DFT results

Formula	Case	Method	Remark	Result
gas-phase addition MoO2(acac)2 + HCl → MoO(acac)2(OH)Cl	acac: acetylacetonate	ωB97X-D3(BJ)	-	Hirshfeld charge on the Mo in the product 0.94 e
gas-phase addition of BH3 to MoO2Cl2 to form MoH(O)(BH2O)Cl2	-	ωB97X-D3(BJ)	-	Hirshfeld charge on the Mo in the product 0.84 e; Hirshfeld charge on the B in the product 0.23 e
gas-phase reaction MoOCl4 + Si(O)(OSiH3)2 → MoO(OSiCl(OSiH3)2)Cl3	second reactant: a molecular model of a silanone, which is an Si=O; surface modeled: silica	ωB97X-D3(BJ)	the new group bends back onto the metal, which a surface may not allow	Hirshfeld charge on the Mo in the product 0.86 e; Hirshfeld charge on the Si at the reaction site in the product 0.55 e
gas-phase reaction MoH2Cp2 + cyclo[OSiH2OSiH2OSiH2OSiH2] → MoH(OSiH2OSiH2OSiH2OSiH3)Cp2	second reactant: a molecular model of a siloxane ring of four Si; surface modeled: silica	ωB97X-D3(BJ)	-	Hirshfeld charge on the Mo in the product 0.51 e; Hirshfeld charge on the Si at the reaction site in the product 0.39 e
gas-phase reaction MoH2Cp2 + SiH3OSiOSiH3 → MoH(SiH(OSiH3)2)Cp2	second reactant: a molecular model of a twofold Si, which is a silylene; surface modeled: silica	ωB97X-D3(BJ)	-	Hirshfeld charge on the Mo in the product 0.32 e; Hirshfeld charge on the Si at the reaction site in the product 0.29 e
gas-phase oxidative addition Mo(CH2CHCH2)Cp(CO) + HCl → MoH(CH2CHCH2)CpCl(CO)	-	ωB97X-D3(BJ)	a species has a lower, rearranged form	Hirshfeld charge on the Mo in the product 0.46 e
gas-phase reaction MoO2Br2 + cyclo[NHSiH2NHSiH2] → MoO2(NHSiH2NHSiH2Br)Br	second reactant: a molecular model of a silazane ring of two Si; surface modeled: silicon nitride	ωB97X-D3(BJ)	the new group bends back onto the metal, which a surface may not allow	Hirshfeld charge on the Mo in the product 0.87 e; Hirshfeld charge on the Si at the reaction site in the product 0.35 e
gas-phase reaction MoH2Cp2 + cyclo[OSiH2OSiH2OSiH2] → MoH(OSiH2OSiH2OSiH3)Cp2	second reactant: a molecular model of a siloxane ring of three Si; surface modeled: silica	ωB97X-D3(BJ)	-	Hirshfeld charge on the Mo in the product 0.51 e; Hirshfeld charge on the Si at the reaction site in the product 0.38 e
vapor-phase SiH2 insertion into a bond of MoO2Cl2 producing MoO2(SiH2Cl)Cl	-	ωB97X-D3(BJ)	a species has a lower, rearranged form	Hirshfeld charge on the Mo in the product 0.78 e; Hirshfeld charge on the Si in the product 0.21 e
the gas-phase addition MoOF4 + HCl → Mo(OH)ClF4	-	ωB97X-D3(BJ)	-	Hirshfeld charge on the Mo in the product 1.05 e
the gas-phase addition MoO2Cl2 + Si2H6 → MoO(SiH3O)(SiH3)Cl2	-	ωB97X-D3(BJ)	-	Hirshfeld charge on the Mo in the product 0.77 e; Hirshfeld charge on the Si at the reaction site in the product 0.39 e
gas-phase oxidative addition MoCp2 + SiH2Cl2 → Mo(SiH2Cl)Cp2Cl	-	ωB97X-D3(BJ)	-	Hirshfeld charge on the Mo in the product 0.38 e
gas-phase addition Mo((CH3)3CN)2(N(CH3)2)2 + H2O → Mo((CH3)3CNH)((CH3)3CN)(N(CH3)2)2(OH)	-	ωB97X-D3(BJ)	-	Hirshfeld charge on the Mo in the product 0.82 e
the gas-phase reaction Mo(CO)5 + B(OH)(OSiH3)2 → MoH(OB(OSiH3)2)(CO)5	second reactant: a molecular model of boron's hydroxyl; surface modeled: silica	ωB97X-D3(BJ)	the product's new H bridges the metal and a ligand's carbon	Hirshfeld charge on the Mo in the product 0.36 e
gas-phase reaction Mo(CO)5 + Si(OH)(OSiH3)3 → MoH(OSi(OSiH3)3)(CO)5	second reactant: a molecular model of a lone silanol; surface modeled: silica	ωB97X-D3(BJ)	the product's new H bridges the metal and a ligand's carbon	Hirshfeld charge on the Mo in the product 0.35 e
the gas-phase reaction MoOCl4 + Si(NH2)(OSiH3)3 → Mo(OSi(OSiH3)3)(NH2)Cl4	second reactant: a molecular model of an amino group on oxide; surface modeled: silicon oxynitride	ωB97X-D3(BJ)	-	Hirshfeld charge on the Mo in the product 0.81 e; Hirshfeld charge on the Si at the reaction site in the product 0.62 e
the gas-phase oxidative addition MoCl4 + NH3 → MoH(NH2)Cl4	-	ωB97X-D3(BJ)	a species has a lower, rearranged form	Hirshfeld charge on the Mo in the product 0.66 e
gas-phase reaction MoCl5 + Si(O)(OSiH3)2 → Mo(OSiCl(OSiH3)2)Cl4	second reactant: a molecular model of a silanone, which is an Si=O; surface modeled: silica	ωB97X-D3(BJ)	-	Hirshfeld charge on the Mo in the product 0.75 e; Hirshfeld charge on the Si at the reaction site in the product 0.56 e
gas-phase addition of NH3 to MoOCl4 to form Mo(NH2)(OH)Cl4	-	ωB97X-D3(BJ)	-	Hirshfeld charge on the Mo in the product 0.80 e
vapor-phase SiH2 insertion into a bond of MoO2F2 producing MoO2(SiH2F)F	-	ωB97X-D3(BJ)	a species has a lower, rearranged form	Hirshfeld charge on the Mo in the product 0.88 e; Hirshfeld charge on the Si in the product 0.30 e
gas-phase addition of CH4 to MoO2Br2 to form Mo(CH3O)(OH)Br2	-	ωB97X-D3(BJ)	-	Hirshfeld charge on the Mo in the product 0.70 e; Hirshfeld charge on the C in the product -0.02 e
gas-phase oxidative addition MoCp2 + SiH4 → MoH(SiH3)Cp2	-	ωB97X-D3(BJ)	-	Hirshfeld charge on the Mo in the product 0.32 e
gas-phase oxidative addition MoCp2 + HI → MoHCp2I	-	ωB97X-D3(BJ)	-	Hirshfeld charge on the Mo in the product 0.39 e
gas-phase addition of HCl to MoO2F2 to form MoO(OH)ClF2	-	ωB97X-D3(BJ)	-	Hirshfeld charge on the Mo in the product 1.02 e
gas-phase reaction MoCp2 + SiH3OH → MoH(OSiH3)Cp2	second reactant: a molecular model of a lone silanol, in its smallest model; surface modeled: silica	ωB97X-D3(BJ)	-	Hirshfeld charge on the Mo in the product 0.51 e
oxidative addition reaction Mo(CO)5 + HCl → MoHCl(CO)5 in the gas phase	-	ωB97X-D3(BJ)	-	Hirshfeld charge on the Mo in the product 0.26 e
the gas-phase reaction MoOCl4 + Si(OH)2(OSiH3)2 → Mo(OSi(OH)(OSiH3)2)(OH)Cl4	second reactant: a molecular model of a geminal silanol; surface modeled: silica	ωB97X-D3(BJ)	-	Hirshfeld charge on the Mo in the product 0.86 e
oxidative addition reaction MoI4 + SiH4 → MoH(SiH3)I4 in the gas phase	-	ωB97X-D3(BJ)	a species has a lower, rearranged form	Hirshfeld charge on the Mo in the product 0.34 e
gas-phase reaction Mo(CO)5 + HOSiH2OSiH2OH → MoH(OSiH2OSiH2OH)(CO)5	second reactant: a molecular model of a pair of neighbouring silanols; surface modeled: silica	ωB97X-D3(BJ)	the product's new H bridges the metal and a ligand's carbon	Hirshfeld charge on the Mo in the product 0.35 e
the gas-phase addition MoO2Cl2 + SiH4 → MoO(SiH3)(OH)Cl2	-	ωB97X-D3(BJ)	-	Hirshfeld charge on the Mo in the product 0.75 e
the gas-phase addition MoO2F2 + SiH2Cl2 → MoO(SiH2ClO)ClF2	-	ωB97X-D3(BJ)	-	Hirshfeld charge on the Mo in the product 1.00 e; Hirshfeld charge on the Si in the product 0.42 e
gas-phase addition of Si2H6 to MoO2Br2 to form MoO(SiH3O)(SiH3)Br2	-	ωB97X-D3(BJ)	-	Hirshfeld charge on the Mo in the product 0.72 e; Hirshfeld charge on the Si at the reaction site in the product 0.38 e